{"formula": "GaAlBAs2P", "sg": "C2, No. 5", "xc": "HSE06", "energy of mixing from GaAlBP3 and GaAlBAs3 in the Imm2 structure [meV/atom]": 9.999}
{"formula": "Ga2Al2B2As5P", "sg": "C2, No. 5", "xc": "TPSSh", "remark": "doubtful: it includes the strain energy of another functional's geometry", "energy of mixing from GaAlBP3 and GaAlBAs3 in the Imm2 structure [meV/atom]": 9.463}